Simulation summary

harmonic transition-state theory on r2SCAN+rVV10//rev-vdW-DF2 gives the reaction CCHCHCHCHCC* → CCHCHCCHCC* + H* on Mo(110) (remark: the same calculation in rev-vdW-DF2 missed its lab check on barriers) a log10 of the forward rate constant in s⁻¹ at 200 °C of 8.2, a log10 of the forward rate constant in s⁻¹ at 300 °C of 9.1, a log10 of the forward rate constant in s⁻¹ at 400 °C of 9.8 and a log10 of the reverse rate constant in s⁻¹ at 300 °C, per site at unit coverages of 5.0.
harmonic transition-state theory on RPBE//rev-vdW-DF2 gives the step with initial state cyclo[CCHCHCHCH]* and final state CHCHCHCHC* on Ru (0001) a log10 of the forward rate constant in s⁻¹ at 200 °C of 6.7, a log10 of the forward rate constant in s⁻¹ at 300 °C of 7.8, a log10 of the forward rate constant in s⁻¹ at 400 °C of 8.5 and a log10 k$_{r}$ (s⁻¹) for the reverse reaction at 300 °C of 0.6.
harmonic transition-state theory on r2SCAN+rVV10//rev-vdW-DF2 predicts that the decomposition CH$_{2}$CC* → CHCC* + H* over Ni-terminated δ-Ni$_{2}$Si(100), indexed with b < a < c (remark: the same calculation in rev-vdW-DF2 missed its lab check on barriers) has a log10 of the forward rate constant in s⁻¹ at 200 °C of 4.0, a log10 of the forward rate constant in s⁻¹ at 300 °C of 5.6, a log10 of the forward rate constant in s⁻¹ at 400 °C of 6.7 and a log10 of the reverse rate constant in s⁻¹ at 300 °C, per site at unit coverages of 7.2.
harmonic transition-state theory on r2SCAN+rVV10//rev-vdW-DF2 gives *AlFI$_{3}$ → *AlI$_{3}$ + *F on the Al/Ir-terminated IrAl(110) facet (remark: the same calculation in rev-vdW-DF2 missed its lab check on barriers; a bond is so stretched that an adsorbate may be little more than its pieces; the barrier may be far too high, as the path may not begin at the reactant's lowest pose; only an estimate, as no saddle converged) a log10 of the forward rate constant in s⁻¹ at 200 °C of -6.9, a log10 of the forward rate constant in s⁻¹ at 300 °C of -3.5 and a log10 of the forward rate constant in s⁻¹ at 400 °C of -1.1.
harmonic transition-state theory on optB88-vdW//rev-vdW-DF2 gives the reaction Rh(C2H4)(acac)* → Rh(acac)* + C2H4* on Rh(111) (acac: acetylacetonate) (remark: the same calculation in rev-vdW-DF2 missed its lab check on barriers; the saddle has no imaginary mode on a rigid slab) a log10 of the forward rate constant in s⁻¹ at 200 °C of 10.9, a log10 of the forward rate constant in s⁻¹ at 300 °C of 11.4, a log10 of the forward rate constant in s⁻¹ at 400 °C of 11.7 and a log10 of the reverse rate constant in s⁻¹ at 300 °C, per site at unit coverages of 11.7.
harmonic transition-state theory on optB88-vdW//rev-vdW-DF2 gives the reaction Ti(CH3)Cl3* + Si* → Ti(CH3)Cl2* + SiCl* on Si-terminated C49-TiSi2(021) (axes a < c < b) (remark: the same calculation in rev-vdW-DF2 missed its lab check on barriers) a log10 of the forward reaction rate per site in s⁻¹ at unit coverages and 200 °C of 6.0, a log10 of the forward reaction rate per site in s⁻¹ at unit coverages and 300 °C of 7.0 and a log10 of the forward reaction rate per site in s⁻¹ at unit coverages and 400 °C of 7.7.
harmonic transition-state theory on rev-vdW-DF2 gives CH$_{3}$CNHCH* dissociation to CH$_{3}$CNCH* + H* at the (111) surface of iridium (remark: this method missed its lab check on barriers) a log10 of the forward rate constant in s⁻¹ at 200 °C of -5.2, a log10 of the forward rate constant in s⁻¹ at 300 °C of -2.0, a log10 of the forward rate constant in s⁻¹ at 400 °C of 0.3 and a log10 of the reverse rate constant in s⁻¹ at 300 °C, per site at unit coverages of 1.5.
harmonic transition-state theory on optB88-vdW//rev-vdW-DF2 gives the reaction TiCl4* → TiCl3* + Cl* on Al-terminated Al3Ti(110) (remark: the same calculation in rev-vdW-DF2 missed its lab check on barriers) a log10 of the forward rate constant in s⁻¹ at 200 °C of 7.7, a log10 of the forward rate constant in s⁻¹ at 300 °C of 8.7, a log10 of the forward rate constant in s⁻¹ at 400 °C of 9.4, a log10 of the reverse rate constant in s⁻¹ at 300 °C, per site at unit coverages of 11.2 and a reactive sticking coefficient at 300 °C (log10) of 0.0.
harmonic transition-state theory on RPBE//rev-vdW-DF2 gives the surface reaction NH$_{3}$* + O* → NH$_{2}$* + OH* on the Si-terminated (112) surface of tetragonal MoSi$_{2}$ (remark: the surface itself rearranges; the barrier may be too low, as DFT didn't follow the whole path; a lower minimum lies just before the saddle) a log10 of the forward reaction rate per site in s⁻¹ at unit coverages and 200 °C of 10.3, a log10 of the forward reaction rate per site in s⁻¹ at unit coverages and 300 °C of 10.5 and a log10 of the forward reaction rate per site in s⁻¹ at unit coverages and 400 °C of 10.7.